1. Na2RhH5 [Pnma]: r²SCAN volume 10.1 Å³/atom
2. Ir2Ni2W [C2/m, No. 12]: r²SCAN unscreened plasma energy of free electrons 4.49 eV, least unscreened plasma energy over polarisations 4.08 eV, sunlight absorbed by an opaque piece 36 %, daylight through a 10 nm film 13 %, width of hyperbolic range 0.00 eV, mean interband ε2 from 800 to 2500 nm 51
3. Ca6Sn2ON [Fm-3m]: r²SCAN unscreened plasma energy of free electrons 2.89 eV, lowest plasmon 10.59 eV, sunlight absorbed by an opaque piece 70 %, daylight through a 10 nm film 58 %, mean interband ε2 from 800 to 2500 nm 2.3
4. NpCuF6 [P-1, No. 2]: r2SCAN+U formation energy -3.11 eV/atom
5. breathing pyrochlore Cr4GaLiO8: r2SCAN+U electron density of states mass 1.4 m_e, effective density of conduction states at 300 K 4.1e+19 per cm³, distance to the next conduction band of its spin 0.03 eV, hole mass 3.7 m_e, hole density of states mass 3.9 m_e, effective density of valence states at 300 K 1.9e+20 per cm³
6. Ni5CoFe2 [Pbam, No. 55]: r²SCAN formation energy -0.12 eV/atom
7. CsPdPb2 [Cmcm]: r²SCAN volume 33.2 Å³/atom
8. Fe2TaSc [P4/mmm, No. 123]: r²SCAN plasma frequency 3.39 eV, rms Fermi velocity 4.65 ×10⁵ m/s, resistivity times mean free path 21.3 ×10⁻¹⁶ Ω m², lowest plasma frequency 2.58 eV, highest plasma frequency 3.73 eV, resistivity times mean free path along best axis 17.1 ×10⁻¹⁶ Ω m²